[DFT (PBEsol)] LaY2In3 in #123, mercury replacing indium (14-fold site), 1-in-12 replacement: average DOS within approximately ±0.4 eV of the Fermi level = 0.652 states/eV per atom
[HISS] Y8As4PSe3 in #166, neutral selenium monovacancy, cell size N_atoms = 32: average DOS within approximately ±0.4 eV of the Fermi level = 0.270 states/eV per atom
[HSE03] cubic perovskite BaFeO3, indium replacing iron, 1-in-8 replacement: average DOS within approximately ±0.4 eV of the Fermi level = 0.088 states/eV per atom, spin polarization near the Fermi level = 85.91 %, net spin magnetization integrated over the cell = 27 Bohr magnetons, largest single-site spin moment (m_max) = 3.707 Bohr magnetons
[DFT (r2SCAN)] TaW4MoN6 in #156, neutral nitrogen monovacancy (site 3 of 6), cell size N_atoms = 48: average DOS within approximately ±0.4 eV of the Fermi level = 0.608 states/eV per atom
[HSE12s] Y2IrRh3Ge4 in #115, neutral interstitial iridium, cell size N_atoms = 30: average DOS within approximately ±0.4 eV of the Fermi level = 0.301 states/eV per atom
[rev-vdW-DF2] beta-Mn-type Mo3Al2C: average DOS within approximately ±0.4 eV of the Fermi level = 0.678 states/eV per atom
[hybrid DFT (HSE06)] Hf6TiC5N2 in #8, neutral hafnium monovacancy (site 1 of 6), cell size N_atoms = 42 (remark: doubtful: the average over energy may be far from the value at the Fermi level itself, and can even change the other way): average DOS within approximately ±0.4 eV of the Fermi level = 0.086 states/eV per atom
[DFT (r2SCAN)] W3Al in #223: average DOS within approximately ±0.4 eV of the Fermi level = 0.372 states/eV per atom
[DFT (r2SCAN)] TiSnPt2Se8 in #156, neutral antisite titanium on the platinum sublattice (site 1 of 2), cell size N_atoms = 36: average DOS within approximately ±0.4 eV of the Fermi level = 0.237 states/eV per atom
[DFT (PBEsol)] Mn3Al10 in #194, silicon replacing aluminum (13-fold site), 1-in-20 replacement: average DOS within approximately ±0.4 eV of the Fermi level = 0.520 states/eV per atom, spin polarization near the Fermi level = 7.84 %, net spin magnetization integrated over the cell = 4.678 Bohr magnetons, largest single-site spin moment (m_max) = 1.005 Bohr magnetons
[hybrid DFT (HSE06)] MgTa3B8 in #191, neutral interstitial hydrogen atom, cell size N_atoms = 48: average DOS within approximately ±0.4 eV of the Fermi level = 0.182 states/eV per atom
[DFT (r2SCAN)] Cu3Sn in P63/mmc, Cd substituting for Cu, 1 in 18: average DOS within approximately ±0.4 eV of the Fermi level = 0.240 states/eV per atom
[r²SCAN-L] TbB12 in Fm-3m: average DOS within approximately ±0.4 eV of the Fermi level = 0.289 states/eV per atom, largest single-site spin moment (m_max) = 5.654 Bohr magnetons
[optB86b-vdW] Rh3CuAl4 in Pmmm, Li substituting for Cu, 1 in 4: average DOS within approximately ±0.4 eV of the Fermi level = 0.354 states/eV per atom
[optB86b-vdW] Ta4AlC3 MAX phase, cadmium replacing aluminum, 25% Cd doping: average DOS within approximately ±0.4 eV of the Fermi level = 0.291 states/eV per atom
[BEEF-vdW] Ca6PdAu5 in #12, zirconium replacing calcium (next to 6 Au and 2 Pd), 1-in-18 replacement: average DOS within approximately ±0.4 eV of the Fermi level = 0.584 states/eV per atom
[DFT (r2SCAN)] Ca6LaTe8 in #139, neutral tellurium monovacancy (5-fold site), cell size N_atoms = 30: average DOS within approximately ±0.4 eV of the Fermi level = 0.002 states/eV per atom
[optB88-vdW] Nb14WPt in Cmmm: average DOS within approximately ±0.4 eV of the Fermi level = 1.034 states/eV per atom
[hybrid DFT (HSE06)] Sc2AsSb in R-3m, Te substituting for Sb, 1 in 7: average DOS within approximately ±0.4 eV of the Fermi level = 0.140 states/eV per atom
[DFT (PBEsol)] Ni2AuGa in P4/mmm: average DOS within approximately ±0.4 eV of the Fermi level = 0.680 states/eV per atom
[r²SCAN+SOC] Ge6Si5C in #6: average DOS within approximately ±0.4 eV of the Fermi level = 0.052 states/eV per atom
[hybrid DFT (HSE06)] Nb3Ir in Pm-3n, Sb substituting for Nb, 1 in 24: average DOS within approximately ±0.4 eV of the Fermi level = 0.479 states/eV per atom
[DFT (r2SCAN)] Ca2RhIn3 in P63/mmc, neutral In interstitial, 36-atom cell: average DOS within approximately ±0.4 eV of the Fermi level = 0.408 states/eV per atom
[rev-vdW-DF2] LaRhBN in #129: average DOS within approximately ±0.4 eV of the Fermi level = 0.203 states/eV per atom
[DFT (r2SCAN)] Pd9CuSn2 in P4/mmm, As substituting for Sn, 1 in 4: average DOS within approximately ±0.4 eV of the Fermi level = 0.758 states/eV per atom
[WC] AgAu4Sn in #12: average DOS within approximately ±0.4 eV of the Fermi level = 0.276 states/eV per atom
[r²SCAN+SOC] YSi3 in #139: average DOS within approximately ±0.4 eV of the Fermi level = 0.342 states/eV per atom
[hybrid DFT (HSE06)] Y3Ni8Ag in Cm: average DOS within approximately ±0.4 eV of the Fermi level = 0.519 states/eV per atom
[AM05] VRhSb in #216: average DOS within approximately ±0.4 eV of the Fermi level = 0.983 states/eV per atom, spin polarization near the Fermi level = 87.35 %, largest single-site spin moment (m_max) = 1.103 Bohr magnetons
[DFT (r2SCAN)] CsCl-type PdIn, cadmium replacing palladium, 1-in-16 replacement: average DOS within approximately ±0.4 eV of the Fermi level = 0.314 states/eV per atom
[DFT (PBEsol)] Yb5Au3 in I4/mcm: average DOS within approximately ±0.4 eV of the Fermi level = 6.546 states/eV per atom
[hybrid DFT (HSE06)] Mg5Ag2Zn in Pbam, Ni substituting for Zn, 1 in 4: average DOS within approximately ±0.4 eV of the Fermi level = 0.266 states/eV per atom